Calculated properties

With RPBE, we obtain for substitutional Ti on the Al site at the Σ3 (111)[1-10] symmetric tilt grain boundary of CsCl-type IrAl (1 solute atom per 0.62 nm²) (remark: not checked against measurements; the fracture surfaces are metastable) a Rice-Wang change in work of separation per solute atom, solute at its most stable site on either fracture surface (negative if embrittling) of 0.16 eV.
With RPBE, we obtain for interstitial N at the coincidence interface of tetragonal MoSi2(110) with N-terminated TiN(111) (Γ = 1/0.71 atoms/nm², 4:9 interface supercell, twisted by 0.1°, TiN lattice strained 0.9% and 0.6%) (remark: the same calculation in r2SCAN missed its lab check; an idealized interface, with no sites tried inside the TiN; the fracture surfaces are metastable) a change in Griffith work of interfacial separation per solute atom (Rice-Wang, negative if embrittling), solute on the TiN fracture surface of 0.06 eV.
With RPBE, we obtain for O interstitial at the Σ3 (112)[1-10] symmetric tilt grain boundary in CsCl-type RuAl (1 solute atom per 0.87 nm²) (remark: not checked against measurements) a Rice-Wang change in work of separation per solute atom, solute at its most stable site on either fracture surface (negative if embrittling) of -2.16 eV.
Calculations on F interstitial at the coincidence-site-lattice interface between B20 CoSi(001) and N-terminated TiN(111) (Γ = 1/1.15 atoms/nm², 6:15 interface supercell, twisted by 0°, TiN lattice strained 1.5% and -2.4%) with PBEsol (remark: the same calculation in r2SCAN missed its lab check; an idealized interface, with no sites tried inside the TiN; the interface was relaxed in a higher electronic state) yield a change in Griffith work of interfacial separation per solute atom (Rice-Wang, negative if embrittling), solute on the TiN fracture surface of -3.88 eV.
Calculations on fcc Ir Σ9 (114)[1-10] symmetrical tilt grain boundary with Cl impurity (1 solute atom per 1.25 nm²) with r2SCAN (remark: only its sign was checked against measurements; the parted cell's thin grains changed as it relaxed) yield a Rice-Wang change in work of separation per solute atom, solute left in its as-cleaved position (negative if embrittling) of -2.79 eV and a work of separation with solute minus that without, per area (solute not moved to another surface site after cleavage) of -0.36 J m⁻².
Calculations on B at the Σ9 (221)[1-10] symmetric tilt grain boundary in bcc Mo (one solute atom per 0.89 nm²) with RPBE (remark: only its sign in r2SCAN was checked against measurements) yield a Rice-Wang change in work of separation per solute atom, solute at its most stable site on either fracture surface (negative if embrittling) of 0.57 eV.
With r2SCAN, we obtain for interstitial O at the Σ5 (210)[001] symmetric tilt grain boundary in fluorite NiSi2 (one solute atom per 1.30 nm²) (remark: not checked against measurements; the cut leaves faces that lie above the crystal's plain ones) a Rice-Wang change in work of separation per solute atom, solute at its most stable site on either fracture surface (negative if embrittling) of -0.94 eV, a W_sep(segregated) − W_sep(clean), solute at the lowest-energy site on either fracture surface of -0.12 J m⁻² and a solute segregation energy to the free surface of NiSi2, interstitial bulk reference, most favourable site on either fracture surface (negative favours segregation) of -3.00 eV.
With r2SCAN, we obtain for interstitial O at the metastable form of the coincidence interface of Al-terminated θ-CuAl2(001) with N-terminated WC-type TaN(0001) (Γ = 1/1.08 atoms/nm², 3:15 interface supercell, twisted by 15°, TaN lattice strained 0.1% and -3.7%) (remark: this method missed its lab check; an idealized interface, with no sites tried inside the TaN; the clean interface may be only metastable; a lower structure may exist; the fracture surfaces are metastable; the host has moments that may be an artifact; the conductor would break within itself first) a change in Griffith work of interfacial separation per solute atom (Rice-Wang, negative if embrittling), solute on the TaN fracture surface of 1.42 eV and a change in work of separation per unit area, solute on the TaN fracture surface of 0.21 J m⁻².
Calculations on interstitial F at the metastable form of the Σ5 (310)[001] symmetric tilt grain boundary in θ-CuAl2 (one solute atom per 0.91 nm²) with r2SCAN (remark: not checked against measurements) yield a Rice-Wang change in work of separation per solute atom, solute left in its as-cleaved position (negative if embrittling) of -0.34 eV, a work of separation with solute minus that without, per area (solute not moved to another surface site after cleavage) of -0.06 J m⁻² and a free-surface segregation energy from an interstitial site in bulk CuAl2 (negative if bound), solute left where the cleavage finds it of -1.12 eV.
With PBEsol, we obtain for Cl at a Si site of the [001] Σ5 (310) symmetric tilt grain boundary in C1 (CaF2-type) CoSi2 (1 solute atom per 0.89 nm²) (remark: not checked against measurements; a lower, rearranged form isn't counted; the fracture surfaces are metastable) a Rice-Wang change in work of separation per solute atom, solute left in its as-cleaved position (negative if embrittling) of -2.18 eV.
With PBEsol, we obtain for Ti solute at the (21-31) twin boundary in hexagonal close-packed Ru (1 solute atom per 0.93 nm²) (remark: only its sign in r2SCAN was checked against measurements) a Rice-Wang change in work of separation per solute atom, solute at its most stable site on either fracture surface (negative if embrittling) of -0.54 eV.
With PBEsol, we obtain for H at the Rh(111)/TiN(111) coincidence interface with Ti-terminated TiN (Γ = 1/1.00 atoms/nm², 16:13 interface supercell, twisted by 13.9°, TiN lattice strained -0.4% and -0.4%) (remark: the same calculation in r2SCAN missed its lab check; an idealized interface, with no sites tried inside the TiN; the conductor would break within itself first) a change in ideal work of separation per segregant atom, Rice-Wang thermodynamic model, segregant on the Rh fracture surface (negative if embrittling) of -0.50 eV.
With r2SCAN, we obtain for N at the coherent Ir(111)/Ru(0001) interface (solute coverage 1 atom per 0.77 nm², 1:1 coincidence cell, 0° rotation, Ru strained 0.5% and 0.5%) (remark: this method missed its lab check; an idealized interface, with no sites tried inside the Ru; the conductor would break within itself first) a change in ideal work of separation per segregant atom, Rice-Wang thermodynamic model, segregant on the Ir fracture surface (negative if embrittling) of -2.32 eV and a change in work of separation per unit area (solute on the Ir fracture surface) of -0.48 J m⁻².
With RPBE, we obtain for S_Si at the (211) twin boundary in C11b WSi2 (1 solute atom per 0.85 nm²) (remark: not checked against measurements) a Rice-Wang change in work of separation per solute atom, solute left in its as-cleaved position (negative if embrittling) of -1.74 eV.
Calculations on fcc Cu Σ7 (321)[-111] symmetrical tilt boundary containing S (1 solute atom per 0.96 nm²) with r2SCAN (remark: only its sign was checked against measurements) yield a Rice-Wang change in work of separation per solute atom, solute left in its as-cleaved position (negative if embrittling) of -1.46 eV and a work of separation with solute minus that without, per area (solute not moved to another surface site after cleavage) of -0.24 J m⁻².
With r2SCAN, we obtain for interstitial H at the coincidence interface of B20 CoSi(001) with O-terminated α-quartz SiO2(0001) (one solute atom per 1.54 nm², matched at 8:7 surface cells, rotated by 0°, SiO2 strained by 2.9% and 1.8%) (remark: this method missed its lab check; an idealized interface, with no sites tried inside the SiO2; the partner has distorted; the host has moments that may be an artifact; the interface was relaxed in a higher electronic state; the conductor would break within itself first; the fracture surfaces are metastable; the bare oxygen-rich face may have a lower form) a change in Griffith work of interfacial separation per solute atom (Rice-Wang, negative if embrittling), solute on the CoSi fracture surface of -0.04 eV and a change in work of separation per unit area, solute on the CoSi fracture surface of 0.00 J m⁻².
With r2SCAN, we obtain for S substituting for Al at the Al3Sc(111)/N-terminated TiN(111) coincidence interface (Γ = 1/0.87 atoms/nm², 1:4 interface supercell, twisted by 0°, TiN lattice strained -3.4% and -3.4%) (remark: this method missed its lab check; an idealized interface, with no sites tried inside the TiN; the conductor would break within itself first) a change in Griffith work of interfacial separation per solute atom (Rice-Wang, negative if embrittling), solute on the Al3Sc fracture surface of -1.43 eV and a change in work of separation per unit area, solute on the Al3Sc fracture surface of -0.26 J m⁻².
Calculations on O at the Σ5 symmetric tilt grain boundary with [001] tilt axis and (210) GB plane in bcc W (1 solute atom per 0.90 nm²) with PBEsol (remark: only its sign in r2SCAN was checked against measurements) yield a Rice-Wang change in work of separation per solute atom, solute at its most stable site on either fracture surface (negative if embrittling) of -2.28 eV.
With RPBE, we obtain for Sc-site Mn at the [001] symmetric tilt Σ5 (310) boundary in the L1₂ intermetallic Al3Sc (1 solute atom per 1.06 nm²) (remark: not checked against measurements) a Rice-Wang change in work of separation per solute atom, solute at its most stable site on either fracture surface (negative if embrittling) of -0.18 eV.
With PBEsol, we obtain for S occupying an interfacial Si site in the coherent C54 TiSi2(001)/O-terminated α-quartz SiO2(0001) heterostructure (one solute atom per 0.59 nm², matched at 1:1 surface cells, rotated by 0.1°, SiO2 strained by -2.9% and -3.4%, with a the shortest axis and c the longest) (remark: the same calculation in r2SCAN missed its lab check; an idealized interface, with no sites tried inside the SiO2; the conductor would break within itself first; the fracture surfaces are metastable; the bare oxygen-rich face may have a lower form) a change in Griffith work of interfacial separation per solute atom (Rice-Wang, negative if embrittling), solute on the TiSi2 fracture surface of -1.51 eV.
With RPBE, we obtain for interstitial N at the coincidence interface of C54 TiSi2(001) with Si-terminated 3C-SiC(111) (one solute atom per 0.59 nm², matched at 3:7 surface cells, rotated by 10.7°, SiC strained by 1.6% and 1%, with a the shortest axis and c the longest) (remark: the same calculation in r2SCAN missed its lab check; an idealized interface, with no sites tried inside the SiC) a change in Griffith work of interfacial separation per solute atom (Rice-Wang, negative if embrittling), solute on the TiSi2 fracture surface of 0.15 eV.
Calculations on Ta at the coincidence interface of Ru(0001) with β-Si3N4(0001) (one solute atom per 1.58 nm², matched at 25:3 surface cells, rotated by 30°, Si3N4 strained by 2.6% and 2.6%) with RPBE (remark: the same calculation in r2SCAN missed its lab check; an idealized interface, with no sites tried inside the Si3N4) yield a change in ideal work of separation per segregant atom, Rice-Wang thermodynamic model, segregant on the Ru fracture surface (negative if embrittling) of 0.59 eV.
Calculations on Co substituting for Ni at the Σ3 (111)[1-10] symmetric tilt grain boundary in CsCl-type NiAl (one solute atom per 0.57 nm²) with PBEsol (remark: not checked against measurements) yield a Rice-Wang change in work of separation per solute atom, solute at its most stable site on either fracture surface (negative if embrittling) of -0.03 eV.
With r2SCAN, we obtain for copper at the coincidence-lattice interface of molybdenum (110) with the tantalum-terminated (0001) face of WC-type TaN (Γ = 1/1.05 atoms/nm², 15:14 interface supercell, twisted by 0.4°, TaN lattice strained 1.4% and -0.7%) (remark: this method missed its lab check; an idealized interface, with no sites tried inside the TaN; the host has moments that may be an artifact) a change in Griffith work of interfacial separation per solute atom (Rice-Wang, negative if embrittling), solute on the TaN fracture surface of -0.81 eV and a change in work of separation per unit area, solute on the TaN fracture surface of -0.12 J m⁻².